Simulation summary

Compound	Case	Theory	Remark	Result
gas-phase reaction WCl5 + Si(OH)(CH3)(OSiH3)2 → W(OSi(CH3)(OSiH3)2)Cl4 + HCl	second reactant: a molecular model of a silanol beside a methyl; surface modeled: a low-k organosilicate	PW6B95-D3(BJ)//ωB97X-D3(BJ)	not checked against measurements; strong spin-orbit coupling is left out	ΔH of reaction at 298 K -62.1 kJ/mol
gas-phase reaction Co(CO)3(NO) → Co(CO)2(NO) + CO	-	optB88-vdW//PBE0-D3(BJ)	the same calculation in ωB97M-V missed its lab check	molar reaction enthalpy at 298 K 164.8 kJ/mol
the gas-phase oxidative addition Rh(C2H4)Cp + HCl → RhH(C2H4)CpCl	-	ωB97M-V//ωB97X-D3(BJ)	this method missed its lab check on transition metals' reaction enthalpies	ΔH of reaction at 298 K -128.8 kJ/mol; Gibbs free energy of reaction at 100 °C and 1 bar -74.5 kJ/mol; Gibbs free energy of reaction at 200 °C and 1 bar -59.7 kJ/mol; Gibbs free energy of reaction at 300 °C and 1 bar -45.0 kJ/mol; Gibbs free energy of reaction at 400 °C and 1 bar -30.3 kJ/mol
the gas-phase reaction WI6 + H2O → WI5(OH) + HI	-	r2SCAN-D4//PBE0-D3(BJ)	not checked against measurements	enthalpy change of the reaction at 298 K -10.3 kJ/mol
the gas-phase reaction NbCl5 → NbCl4 + Cl	-	rev-vdW-DF2//PBE0-D3(BJ)	not checked against measurements	molar reaction enthalpy at 298 K 320.8 kJ/mol
gas-phase reaction Co(acac)2 + NH3 → Co(NH2)(acac) + Hacac	acac: acetylacetonato	r2SCAN-D4//PBE0-D3(BJ)	not checked against measurements	enthalpy change of the reaction at 298 K 149.2 kJ/mol
gas-phase reaction CH3CH2CH2CH2CH3 → CH3CH2CH2CHCH2 + H2	-	PBE0-D3(BJ)	not checked against measurements	molar reaction enthalpy at 298 K 143.1 kJ/mol; reaction entropy at 298 K and 1 bar 132 J/(mol K)
gas-phase reaction In(CH3)3 + N2H4 → In(NH2NH)(CH3)2 + CH4	-	r2SCAN-D4//ωB97X-D3(BJ)	-	ΔH of reaction at 298 K -50.8 kJ/mol